We ran PBEsol on Hf2 N2 O1(100) (space group C2/m, no. 12) (film thickness 4.4 Å) and found that its surface energy per unit area is 2.03 J/m^2.

When Ba2 H3 I1(11-20) (space group P-3m1, no. 164) (film thickness 6.7 Å) is calculated with LDA (remark: doubtful: it includes the strain energy of another functional's geometry), the surface energy per unit area is 0.53 J/m^2.

We ran optB88-vdW on the (001) surface of La2I5 (lanthanum iodide) (space group P2_1/m, no. 11) (film thickness 14.7 Å) (remark: doubtful: it includes the strain energy of another functional's geometry) and found that its surface energy per unit area is 0.23 J/m^2.

When the (100) surface of YFeB (yttrium iron boride) (space group P4/nmm, no. 129) (film thickness 7.0 Å) is calculated with HSE06 (remark: doubtful: it includes the strain energy of another functional's geometry), the surface energy per unit area is 1.92 J/m^2.

When the (100) surface of CaMnIrGe2 (space group I-4m2) (4.0 Å film) is calculated with r2SCAN, the surface energy per unit area is 1.21 J/m^2.

When the (010) surface of CdHgZnSe3 (cadmium mercury zinc selenide) (space group Cm, no. 8) (film thickness 4.2 Å) is calculated with r2SCAN, the surface energy per unit area is 0.25 J/m^2.

When the (11-20) surface of LaPt4CuGa2 intermetallic (space group R-3m, no. 166) (film thickness 4.2 Å) is calculated with PET-OMat-S (machine-learned potential), the surface energy per unit area is 1.13 J/m^2.

We ran BLYP on the (10-11) surface of Fe3Ga2 intermetallic (space group R-3m, no. 166) (film thickness 13.5 Å) (remark: doubtful: it includes the strain energy of another functional's geometry) and found that its surface energy per unit area is 0.95 J/m^2.

We ran r2SCAN on the (001) surface of LiO (space group Pnma) (12.3 Å film) and found that its surface energy per unit area is 1.04 J/m^2.

We ran rMS-RPBEl on the (001) surface of CaRu4Sn6 intermetallic (space group I-42m, no. 121) (film thickness 14.7 Å) (remark: doubtful: it includes the strain energy of another functional's geometry) and found that its surface energy per unit area is 1.42 J/m^2.

We ran PBEsol on the (110) surface of TiRh8 intermetallic (space group I4/mmm, no. 139) (film thickness 22.8 Å) and found that its surface energy per unit area is 2.63 J/m^2.

When the (100) surface of BaPtSi3 (barium platinum silicide) (space group I4mm, no. 107) (film thickness 4.4 Å) is calculated with HSE06 (remark: doubtful: it includes the strain energy of another functional's geometry), the surface energy per unit area is 0.89 J/m^2.